- gas-phase dissociative ionization e⁻ + SeCl(NMe2) → SeCl + NMe2⁺ + 2 e⁻: ωB97M-V//ωB97X-D3(BJ) (remark: not checked against measurements; a ground state's spin is unsure; the ion is taken intact, though it has a lower isomer) thermodynamic energy threshold E_thr at 0 K 11.11 eV
- the gas-phase dissociative ionization e⁻ + Co(SiCl3)(CO)2 → Co(CO)2⁺ + SiCl3 + 2 e⁻: PBE0-D3(BJ)//ωB97X-D3(BJ) (remark: not checked against measurements; a ground state's spin is unsure) thermodynamic energy threshold E_thr at 0 K 9.02 eV
- EI fragmentation NiPr + e⁻ → [CH3]⁺ + CH3CHN + 2e⁻ (gas phase), parent molecule: isopropylnitrene: ωB97M-V//ωB97X-D3(BJ) (remark: not checked against measurements) thermodynamic energy threshold E_thr at 0 K 10.60 eV
- the gas-phase dissociative ionization e⁻ + AsOBr → AsBr⁺ + O + 2 e⁻: B2GP-PLYP-D3(BJ)//ωB97X-D3(BJ) (remark: not checked against measurements) thermodynamic energy threshold E_thr at 0 K 13.83 eV
- the gas-phase dissociative electron attachment e⁻ + GaCl2(SMe) → GaCl(SMe) + Cl⁻: r2SCAN-D4//ωB97X-D3(BJ) (remark: not checked against measurements) thermodynamic energy threshold E_thr at 0 K 0.61 eV
- gas-phase electron-impact dissociative ionization e + SnBrI2 → SnBrI⁺ + I + 2e: r2SCAN-D4//ωB97X-D3(BJ) (remark: not checked against measurements) thermodynamic energy threshold E_thr at 0 K 10.07 eV
- S-loss channel forming TaS⁻ in DEA to gaseous TaS2: B2GP-PLYP-D3(BJ)//ωB97X-D3(BJ) (remark: not checked against measurements) thermodynamic energy threshold E_thr at 0 K 4.42 eV
- gas-phase dissociative ionization e⁻ + Zn(OMe)2 → Zn(OMe)⁺ + OCH3 + 2 e⁻: ωB97M-V//ωB97X-D3(BJ) (remark: not checked against measurements) thermodynamic energy threshold E_thr at 0 K 11.89 eV
- gas-phase dissociative electron attachment e⁻ + NiCl2(NHMe2) → NiCl(NHMe2) + Cl⁻: r2SCAN-D4//ωB97X-D3(BJ) (remark: not checked against measurements) thermodynamic energy threshold E_thr at 0 K 0.14 eV
- gas-phase dissociative ionization e⁻ + Zn(SMe)2 → Zn(SMe)⁺ + SMe + 2 e⁻: r2SCAN-D4//ωB97X-D3(BJ) (remark: not checked against measurements) thermodynamic energy threshold E_thr at 0 K 11.11 eV
- gas-phase dissociative electron attachment e⁻ + SiMe2I → SiMeI + CH3⁻: PBE0-D3(BJ)//ωB97X-D3(BJ) (remark: not checked against measurements) thermodynamic energy threshold E_thr at 0 K 2.62 eV
- gas-phase dissociative ionization e⁻ + GaMe2(NEtMe) → GaMe(NEtMe) + CH3⁺ + 2 e⁻: PBE0-D3(BJ)//ωB97X-D3(BJ) (remark: not checked against measurements) thermodynamic energy threshold E_thr at 0 K 13.16 eV
- gas-phase dissociative electron attachment e⁻ + Ta(NEt2)3 → Ta(NEt2)2 + NEt2⁻: r2SCAN-D4//ωB97X-D3(BJ) (remark: not checked against measurements) thermodynamic energy threshold E_thr at 0 K 2.80 eV
- gas-phase electron-impact ion-pair formation e⁻ + (GaF3)2 → GaF3⁺ + GaF3⁻ + e⁻: r2SCAN-D4//ωB97X-D3(BJ) (remark: not checked against measurements) thermodynamic energy threshold E_thr at 0 K 13.35 eV
- the gas-phase dissociative ionization e⁻ + HfCpMe2 → HfMe2⁺ + Cp + 2 e⁻: CCSD(T)//ωB97X-D3(BJ) (remark: not checked against measurements) thermodynamic energy threshold E_thr at 0 K 10.98 eV
- gas-phase dissociative electron attachment e⁻ + Cu(acac)(PH3) → Cu(PH3)⁻ (as loosely held pieces) + acac, acac: acetylacetonato: ωB97M-V//ωB97X-D3(BJ) (remark: not checked against measurements) thermodynamic energy threshold E_thr at 0 K 3.47 eV
- the gas-phase dissociative ionization e⁻ + AlMe2(O2CH) → AlMe(O2CH) + CH3⁺ + 2 e⁻: r2SCAN-D4//ωB97X-D3(BJ) (remark: not checked against measurements) thermodynamic energy threshold E_thr at 0 K 13.57 eV
- Br-loss channel forming TeBr3⁻ in DEA to gaseous TeBr4: B2GP-PLYP-D3(BJ)//ωB97X-D3(BJ) (remark: not checked against measurements) thermodynamic energy threshold E_thr at 0 K -1.95 eV
- gas-phase dissociative electron attachment e⁻ + AlCl2(OPh) → AlCl2⁻ + OPh: B2GP-PLYP-D3(BJ)//ωB97X-D3(BJ) (remark: not checked against measurements; spin-contaminated) thermodynamic energy threshold E_thr at 0 K 2.05 eV
- gas-phase electron-impact dissociative ionization e + CHClBrI → CHClBr⁺ + I + 2e: PBE0-D3(BJ)//ωB97X-D3(BJ) thermodynamic energy threshold E_thr at 0 K 10.05 eV
- gas-phase electron-impact dissociative ionization e + MoH(CO) → Mo(CO)⁺ + H + 2e: PBE0-D3(BJ)//ωB97X-D3(BJ) (remark: not checked against measurements) thermodynamic energy threshold E_thr at 0 K 9.14 eV
- gas-phase dissociative ionization e⁻ + GaH3(PMe3) → GaH2(PMe3) + H⁺ + 2 e⁻: PBE0-D3(BJ)//ωB97X-D3(BJ) (remark: not checked against measurements) thermodynamic energy threshold E_thr at 0 K 16.94 eV
- EI fragmentation SnCl(NH2)3 + e⁻ → [NH2]⁺ + SnCl(NH2)2 + 2e⁻ (gas phase): CCSD(T)//ωB97X-D3(BJ) (remark: not checked against measurements) thermodynamic energy threshold E_thr at 0 K 14.29 eV
- gas-phase dissociative ionization e⁻ + Hf(NMe2)(OH)2 → Hf(OH)2 + NMe2⁺ + 2 e⁻: PBE0-D3(BJ)//ωB97X-D3(BJ) (remark: not checked against measurements; a ground state's spin is unsure; the ion is taken intact, though it has a lower isomer) thermodynamic energy threshold E_thr at 0 K 12.53 eV